Simulation summary

Calculations on TaMoN$_2$ in P$\bar{3}$m1, #164 with SevenNet-l3i5 (machine-learned potential) yield a lowest optical phonon at the zone centre (negative if imaginary) of 39.65 cm⁻¹.
With DFT (PBEsol), we obtain for the (001) surface plane of pyrite-type NiS$_2$ (film thickness 5.5 Å) a mean distance to the nearest neighbour of 2.172 Å and a distance between the film's outermost nuclei of 4.063 Å.